Simulation summary

| crystal | symmetry | functional | colour CIELAB (L*) | colour CIELAB (a*) | colour CIELAB (b*) | colour CIELAB (C*) |
|---|---|---|---|---|---|---|
| SrPd2As | No. 62 | r²SCAN | 71 | 2 | -3 | 3 |